First-principles data

AlN (P63mc) with C on 1.39% of the Al sites (6.7×10²⁰ cm⁻³), periodic array of neutral dopants, at the undoped r2SCAN lattice, site symmetry m, no spin-orbit coupling | LAK on r2SCAN geometries (remark: not checked against measurements; another form is close in energy, and other methods may prefer it; one dopant per cell can't show mixed charge states) | host-band free-carrier density normalised to the dopant density 0.00